DFT results

| compound | symmetry | system | functional | remark | result |
|---|---|---|---|---|---|
| Ca2Cu2AsSb | P-6m2 | neutral As vacancy, 24-atom cell | r²SCAN | - | average outward movement of the atoms coordinating the defect site 0.103 angstrom; largest host-atom relaxation distance 0.103 angstrom |
| PdPtTi₂Ge₂ | Pm, monoclinic | neutral Pd on the Pt site (site 3 of 4), 48-atom supercell | r²SCAN | - | calculated width of the largest electronic gap close to EF 0.898 eV; calculated energy gap between occupied and unoccupied states 0.898 eV |
| W₄Ti₃ (0001) surface | R3̄m, rhombohedral | thickness t = 12.7 Å | HSE06 | - | calculated E_gap 0.00 eV |
| NiV | - | (110)-cut slab, parent-cubic {100} orientation, thickness of about 9 Å, with replacement of the outermost nickel by platinum | TASK | - | electronic DOS in a window of about ±0.2 eV centered on the Fermi energy 1.029 states/eV per atom |
| Sr₂CN₂F₂ | P3̄m1, trigonal | - | HSE06 | - | ΔEf -2.25 eV atom⁻¹ |
| GaCo₂Sc₃ | P4/mmm, tetragonal | - | HSE06 | - | electronic DOS in a window of about ±0.4 eV centered on the Fermi energy 0.321 states/eV per atom; spin polarization near the Fermi level 27.59 %; maximum local spin moment 1.518 Bohr magnetons |
| Ta₂Hf₃Se₁₀ | C2/m, monoclinic | - | r2SCAN+rVV10 | doubtful: it includes the strain energy of another functional's geometry | ΔEf -1.27 eV atom⁻¹ |
| Mo₃TaSe₄Te₄ | Cm, monoclinic | - | r2SCAN+rVV10 | - | electronic DOS in a window of about ±0.4 eV centered on the Fermi energy 0.325 states/eV per atom |
| Pd5Au7 | C2/m | - | r²SCAN | - | minimum nearest-neighbour distance 2.797 angstrom |
| LiTaRuSi | F-43m | neutral Si vacancy, 32-atom cell | LDA | - | calculated energy gap between occupied and unoccupied states 0.000 eV |
| SnSc₃ | Pm3̄m, cubic | - | PBEsol | - | average volume per atom 21.9 A^3/atom |
| PbAl2TiO6 | C2/c | - | r²SCAN | - | average volume per atom 13.4 A^3/atom |
| Zn₅Ba | Cmcm, orthorhombic | - | HSE06 | - | electronic DOS in a window of about ±0.4 eV centered on the Fermi energy 0.342 states/eV per atom |
| NiPd₃ (100) surface | I4/mmm, tetragonal | thickness t = 7.6 Å | vdW-DF-cx | - | electronic DOS in a window of about ±0.2 eV centered on the Fermi energy 1.710 states/eV per atom; spin polarization near the Fermi level -50.01 %; maximum local spin moment 0.934 Bohr magnetons |
| Ir₂Ca₃Ge₄ | C2/m, monoclinic | - | PBEsol | - | incompressibility 78 GPa |
| Pd₂CoSe₄ | C2/m, monoclinic | - | PBEsol | - | electronic DOS in a window of about ±0.4 eV centered on the Fermi energy 0.636 states/eV per atom; Voigt–Reuss–Hill shear modulus 31.33 GPa; Hill-averaged Young's modulus 86.07 GPa; largest normal-mode wavenumber at the simulation cell's Brillouin-zone center 218.5 cm^-1; energy of mixing ΔE_mix (reference states: Pd₃Se₄ and Co₃Se₄, both in space group C2/m) 20.99 meV atom⁻¹; polycrystalline Poisson's ratio ν (Hill average) 0.374 |
| Sc₁₇ZrAs₆P₉S₃ | P1, triclinic | - | r²SCAN | - | electronic DOS in a window of about ±0.4 eV centered on the Fermi energy 0.230 states/eV per atom |
| Ga₃RhCa₃Ge₂ | P6̄2m, hexagonal | neutral Ge on the Ga site, 27-atom cell, chemical potentials of the pure elements | PET-OMAD-S (machine-learned potential) | - | formation enthalpy -0.06 eV |
| Ga₂Si₂O₇ | P2₁/c, monoclinic | - | PBEsol | - | Voigt–Reuss–Hill shear modulus 64.34 GPa; Hill-averaged Young's modulus 163.9 GPa; polycrystalline Poisson's ratio ν (Hill average) 0.274; vL (polycrystal) 6.994 km/s; polycrystalline transverse sound velocity 3.905 km/s |
| TlSrO₂Br | P2₁/m, monoclinic | - | LAK | doubtful | hole effective mass (harmonic mean over directions) 3.245 m_0 |
| YCu2Bi2Te2O4 | I4/mmm | neutral Bi vacancy, 33-atom cell | r2SCAN+rVV10 | - | electronic DOS in a window of about ±0.4 eV centered on the Fermi energy 0.366 states/eV per atom |
| LaPd2Ga | R-3m | - | PBEsol | - | ΔEf -0.82 eV atom⁻¹ |
| CaAg2GeF8 | Cmmm | - | HISS | - | calculated Eg (direct) 4.801 eV |
| WPtSrO₆ (112̄0) surface | P312, trigonal | thickness t = 7.9 Å | HSE06 | doubtful: a missing or small moment may come from starting with too little spin, or none | VBM depth below vacuum 6.82 eV |
| PaP₂ | P4/nmm, tetragonal | neutral missing P atom (5-fold site), P-rich environment, 24 atoms per supercell | rMS-RPBEl | doubtful: it includes the strain energy of another functional's geometry | formation enthalpy 3.06 eV |
| TcKO₃ (001) surface | P2₁/m, monoclinic | thickness t = 19.6 Å | r²SCAN | - | VBM depth below vacuum 3.76 eV |
| CuCdAlS3 | Cm | neutral S vacancy (next to 1 Al, 2 Cd and 1 Cu), 36-atom cell, from the pure elements | HSE06 | doubtful: it includes the strain energy of another functional's geometry | formation enthalpy 2.71 eV |
| Mo₄W₅ (100) surface | C2/m, monoclinic | thickness t = 9.4 Å | PBEsol | - | surface formation energy 4.08 J m⁻² |
| NaSe | P6₃/mmc, hexagonal | Cl-on-Se substitution, 1/16 substitution | r²SCAN | doubtful | total magnetization of the cell 1 Bohr magnetons; maximum local spin moment 0.560 Bohr magnetons |
| Sr2CaPd4Sb3 | P-4m2 | neutral Pd vacancy (site 2 of 3), 30-atom cell, from the pure elements | PET-OMat-S (machine-learned potential) | - | formation enthalpy 1.00 eV |
| TiNbMo2Al12 | I4/mmm | neutral Nb-on-Al antisite (next to 8 Al and 4 Mo), 32-atom cell | mBEEF | - | electronic DOS in a window of about ±0.4 eV centered on the Fermi energy 0.352 states/eV per atom |
| Pd₅MnS | P4/mmm, tetragonal | Co-on-Mn substitution, 1/4 substitution | r²SCAN | - | lattice parameter a 3.931 angstrom; c-axis lattice parameter 6.842 angstrom; ⟨d⟩ from the doped site to its 12 NNs 2.761 angstrom; volume change per atom -0.492 % |